First-principles data

EAM (force field) run on orthorhombic Pt₂NiAg₂Cu₇ [Pmmm], ε_biax = -3.6% in the (001) plane finished: energy relative to the unstrained cell = 13.63 meV/atom, mean in-plane stress, positive in tension = -5.350 GPa
PBE run on HfZr2Nb2O10 [R-3m], -2% biaxial strain in the (0001) plane finished: energy relative to the unstrained cell = 6.706 meV/atom, mean in-plane stress, positive in tension = -5.392 GPa
GFN1-xTB (tight binding) run on wurtzite indium monophosphide, ε_biax = +1% in the (0001) plane finished: energy relative to the unstrained cell = 2.068 meV/atom, mean in-plane stress, positive in tension = 1.227 GPa
PET-OMat-S (machine-learned potential) run on tetragonal RuNiAl₂ [P4/mmm], uniaxial strain ε = -1.5% along [100] finished: energy relative to the unstrained cell = 1.824 meV/atom, uniaxial stress, positive in tension = -2.996 GPa
LDA run on monoclinic SnGeSe₄ [P2/m], uniaxial strain ε = +1% along [001] finished: energy relative to the unstrained cell = 0.709 meV/atom, uniaxial stress, positive in tension = 0.884 GPa
PBEsol run on monoclinic SnSi₄ [Cm], ε_biax = +2.4% in the (001) plane finished: energy relative to the unstrained cell = 13.24 meV/atom, mean in-plane stress, positive in tension = 3.794 GPa
PET-MAD-S 1.6 (machine-learned potential) run on D022 vanadium trialuminide, ε_biax = +2.4% in the (001) plane finished: energy relative to the unstrained cell = 16.82 meV/atom, mean in-plane stress, positive in tension = 7.505 GPa
r²SCAN run on trigonal MgCdZnO₃ [P3m1], ε_biax = +1% in the (0001) plane finished: energy relative to the unstrained cell = 1.221 meV/atom, mean in-plane stress, positive in tension = 1.448 GPa
PBEsol run on tetragonal Sr₂ZrSnO₆ [I4/m], ε_biax = +2.25% in the (001) plane finished: energy relative to the unstrained cell = 11.23 meV/atom, mean in-plane stress, positive in tension = 5.990 GPa
r²SCAN+D3(BJ)-ATM run on trigonal In₆PAs₅ [P3m1], ε_biax = -1.2% in the (0001) plane finished: energy relative to the unstrained cell = 3.290 meV/atom, mean in-plane stress, positive in tension = -1.609 GPa
MACE-MPA-0 (machine-learned potential) run on cubic yttrium sesquioxide [Ia3̄], ε_biax = -1.2% in the (001) plane finished: energy relative to the unstrained cell = 3.017 meV/atom, mean in-plane stress, positive in tension = -2.657 GPa
PET-OMat-S (machine-learned potential) run on MoReS₂Se₂, freestanding sheet, isotropic in-plane strain of -1.6% finished: energy relative to the unstrained cell = 5.610 meV/atom, mean in-plane stress, positive in tension = -1.997 N/m
PBE run on monoclinic CdZnGa₄O₈ [C2/m], (001) in-plane biaxial strain of +1%, no out-of-plane cell relaxation finished: energy relative to the unstrained cell = 2.391 meV/atom, mean in-plane stress, positive in tension = 3.669 GPa
LDA run on monoclinic Na₂CaSnO₄ [C2/m], (010) in-plane biaxial strain of +1.6%, no out-of-plane cell relaxation (remark: doubtful: it includes the strain energy of another functional's geometry) finished: energy relative to the unstrained cell = 12.20 meV/atom
SevenNet-l3i5 (machine-learned potential) run on GaAlN2 [Cm], +2.4% biaxial strain in the (001) plane, other dimensions held finished: energy relative to the unstrained cell = 16.38 meV/atom, mean in-plane stress, positive in tension = 9.376 GPa
CHGNet 0.3.0+D3(BJ) (machine-learned potential) run on marcasite-type osmium diphosphide, uniaxial strain ε = +0.8% along [010] finished: energy relative to the unstrained cell = 0.214 meV/atom, uniaxial stress, positive in tension = 0.623 GPa
PET-OMat-S+D3(BJ) (machine-learned potential) run on defect chalcopyrite cadmium selenogallate [I4̄], ε_biax = -3% in the (001) plane finished: energy relative to the unstrained cell = 6.438 meV/atom, mean in-plane stress, positive in tension = -1.411 GPa
PBEsol run on tetragonal HgBa₂Ca₂Cu₃O₈ [P4/mmm], +2.4% [100] uniaxial strain, lateral dimensions fixed finished: energy relative to the unstrained cell = 4.734 meV/atom, uniaxial stress, positive in tension = 4.554 GPa
PET-OMat-S+D3(BJ) (machine-learned potential) run on Ga2TeSe [P-6m2], -1% biaxial strain in the (0001) plane finished: energy relative to the unstrained cell = 1.652 meV/atom, mean in-plane stress, positive in tension = -0.973 GPa
CHGNet 0.3.0+D3(BJ) (machine-learned potential) run on rhombohedral lanthanum aluminium oxide, (112̄0) in-plane biaxial strain of +3%, no out-of-plane cell relaxation finished: energy relative to the unstrained cell = 24.27 meV/atom, mean in-plane stress, positive in tension = 11.29 GPa
r²SCAN+rVV10 run on CdI2-type hafnium(IV) selenide, applied [112̄0]–[0001] shear of +1.5% finished: energy relative to the unstrained cell = 0.196 meV/atom, shear stress = 0.176 GPa
PET-MAD-S 1.6+D3(BJ) (machine-learned potential) run on trigonal Ag₂LiCl₂Br [P3m1], ε_biax = +1.5% in the (0001) plane finished: energy relative to the unstrained cell = 1.245 meV/atom, mean in-plane stress, positive in tension = 0.628 GPa
TPSS run on CuPt-type InAlP₂, ε_biax = -4.5% in the (0001) plane finished: energy relative to the unstrained cell = 49.55 meV/atom, mean in-plane stress, positive in tension = -7.825 GPa
LDA run on cubic Sc₃BSn [Pm3̄m], uniaxial strain ε = -1% along [111] finished: energy relative to the unstrained cell = 0.947 meV/atom, uniaxial stress, positive in tension = -1.629 GPa